tetragonal SrCa2LaRu [#123]; DFT (PBEsol); compression modulus 33 GPa
orthorhombic KNaAu2Te2 [#38]; DFT-LDA (remark: doubtful: it includes the strain energy of another functional's geometry); ΔHf -0.42 eV per atom
tetragonal BaCaW2S8 [#82]; DFT (PBEsol); ΔHf -0.95 eV per atom
monoclinic CsKBe2Br6 [#8]; G0W0+BSE; real part of the complex refractive index at 589 nm with excitonic effects 1.720
NbMoSe3Te [P3m1], -3% biaxial strain in the (0001) plane; r²SCAN+D3(BJ); lattice strain perpendicular to the (0001) planes 1.454 %
orthorhombic Ca2Al2S5 [#46]; MS-B86bl; volume per atom 21.8 Å^3/atom
orthorhombic LaYMn2Fe2P4 [#21]; DFT (PBEsol); ΔHf -1.07 eV per atom
orthorhombic Ta4Nb2V [#65]; v2-sregTM; mean density of states in a window of roughly ±0.4 eV centred on EF 0.983 states/eV per atom